Computed values

Calculations on GaCdGeH (P3m1, no. 156) with WC yield a density of states within about 0.2 eV of the Fermi level of 0.253 states/eV per atom and a mean Fermi velocity of 9.304 10⁵ m/s.

With optB86b-vdW, we obtain for Nb2InC MAX phase (P63/mmc) (+1.5% biaxial strain in the (11-20) plane) a density of states within about 0.2 eV of the Fermi level of 0.476 states/eV per atom.

With DFT (PBE), we obtain for TlGaAs2 (P4/mmm) a density of states within about 0.2 eV of the Fermi level of 0.368 states/eV per atom.

Calculations on Cd2SeTe (R-3m) with rev-vdW-DF2 yield a density of states within about 0.2 eV of the Fermi level of 0.344 states/eV per atom, a mean Fermi velocity of 4.531 10⁵ m/s and an energy relative to the P4/nmm structure of -6.25 meV/atom.

With r2SCAN meta-GGA, we obtain for W$_{2}$Ta$_{2}$HfC$_{5}$ (Imm2, no. 44) (+2.4% uniaxial strain along [010]) a density of states within about 0.2 eV of the Fermi level of 0.395 states/eV per atom, an energy relative to the unstrained cell of 10.61 meV/atom and a uniaxial stress, positive in tension of 12.84 GPa.

Calculations on Ru4Mo3 (R-3m) (on the lattice of Ru4Co3) with DFT (PBEsol) yield a density of states within about 0.2 eV of the Fermi level of 1.007 states/eV per atom.

With revPBE, we obtain for ZrHfN2 (P-6m2) (on the lattice of ZrTiN2) a density of states within about 0.2 eV of the Fermi level of 0.227 states/eV per atom.

Calculations on ordered Ta$_{0.5}$Nb$_{0.5}$C (P$\bar{6}$m2, no. 187) with DFT (PBEsol) yield a density of states within about 0.2 eV of the Fermi level of 0.813 states/eV per atom and a mean Fermi velocity of 3.573 10⁵ m/s.